(benzene)(1,3-cyclohexadiene)ruthenium adsorbed on amorphous Ta2O5 with 4.7 OH per nm² (1.27 nm² cell, gas at 10 Pa) was studied in transition-state theory on ωB97M-V//r2SCAN+rVV10 (remark: not checked against measurements; one patch of a glass that a learned potential made; the slab has a lower form), where its log10 of the equilibrium fractional coverage by the intact molecule, ignoring reactions (250 °C) equals -2.0.

Within transition-state theory on ωB97M-V//r2SCAN+rVV10, tricarbonyl(trimethylenemethane)ruthenium adsorbed on a full inhibitor layer of 2,2,6,6-tetramethyl-3,5-heptanedione (enol) (bound by Hthd + OH* → C11H19O2* + H2O; 1.4 per nm²) on amorphous SiO2 with 4.1 OH per nm² (1.45 nm² cell, gas at 10 Pa) (remark: not checked against measurements; one patch of a glass that a learned potential made; the reference layer relaxed to a lower form; the slab has a lower form; with estimated vibrations) is found to have a log10 of the equilibrium fractional coverage by the intact molecule, ignoring reactions (250 °C) of -8.8.

Within transition-state theory on optB88-vdW//r2SCAN+rVV10, MoOF4 adsorbed on a full inhibitor layer of acetylacetone (enol) (bound by Hacac → C5H7O2* + ½ H2; 2.7 per nm²), less one molecule per cell, on clean tungsten (110) surface (1.48 nm² periodic slab, gas held at 10 Pa) (remark: not checked against measurements; its electronic state is in doubt; with estimated vibrations) is found to have a log10 of the equilibrium fractional coverage by the intact molecule, ignoring reactions (400 °C) of 0.0.

Tetrakis(dimethylamido)hafnium adsorbed on a full inhibitor layer of (dimethylamino)trimethylsilane (bound by SiMe3(NMe2) + H* → SiC3H9* + C2H7N; 2.5 per nm²), less one molecule per cell, on amorphous HfO2 with 6.7 OH per nm² (1.19 nm² cell, gas at 10 Pa) was studied in transition-state theory on rev-vdW-DF2//r2SCAN+rVV10 (remark: not checked against measurements; one patch of a glass that a learned potential made; with estimated vibrations), where its log10 of the equilibrium fractional coverage by the intact molecule, ignoring reactions (250 °C) equals -7.4.

Bis(dimethylamino)dimethylsilane adsorbed on bare Mo(110) (1.12 nm² cell, gas at 10 Pa) was studied in transition-state theory on optB88-vdW//r2SCAN+rVV10 (remark: not checked against measurements; crowded by its periodic images), where its log10 of the equilibrium fractional coverage by the intact molecule, ignoring reactions (250 °C) equals -2.8.

Phenol adsorbed on a-Al2O3 (7.2 OH/nm²) (1.11 nm² periodic slab, gas held at 10 Pa) was studied in transition-state theory on optB88-vdW//r2SCAN+rVV10 (remark: not checked against measurements; includes a surface proton's move; one patch of a glass that a learned potential made; the slab has a lower form), where its log10 of the equilibrium fractional coverage by the intact molecule, ignoring reactions (250 °C) equals -1.4.

WF6 adsorbed on a full inhibitor layer of acetic acid (bound by AcOH + NH2* → C2H3O2* + NH3; 4.3 per nm²) on amorphous Si3N4 with 4.3 NH2 and 4.3 NH per nm² (1.16 nm² cell, gas at 10 Pa) was studied in transition-state theory on rev-vdW-DF2//r2SCAN+rVV10 (remark: not checked against measurements; one patch of a glass that a learned potential made; the slab has a lower form; with estimated vibrations), where its log10 of the equilibrium fractional coverage by the intact molecule, ignoring reactions (400 °C) equals -9.7.

Within transition-state theory on rev-vdW-DF2//r2SCAN+rVV10, butylamine adsorbed on clean copper (111) surface (0.88 nm² periodic slab, gas held at 10 Pa) (remark: this method missed its lab check on desorption) is found to have a log10 of the equilibrium fractional coverage by the intact molecule, ignoring reactions (250 °C) of -4.3.

Within transition-state theory on optB88-vdW//r2SCAN+rVV10, (tert-butylimido)tris(dimethylamido)tantalum adsorbed on bare Ru(0001) (1.01 nm² cell, gas at 10 Pa) (remark: not checked against measurements; crowded by its periodic images) is found to have a log10 of the equilibrium fractional coverage by the intact molecule, ignoring reactions (250 °C) of 0.0.

MoCl5 adsorbed on a full inhibitor layer of acetylacetone (enol) (bound by Hacac → C5H7O2* + ½ H2; 3.4 per nm²) on bare TiN(100) (1.78 nm² cell, gas at 10 Pa) was studied in transition-state theory on r2SCAN+rVV10 (remark: not checked against measurements; each molecule is taken to wait as the bound ion; the adsorbed precursor is ionized, so this holds only at about one per cell; with estimated vibrations), where its log10 of the equilibrium fractional coverage by the intact molecule, ignoring reactions (400 °C) equals 0.0.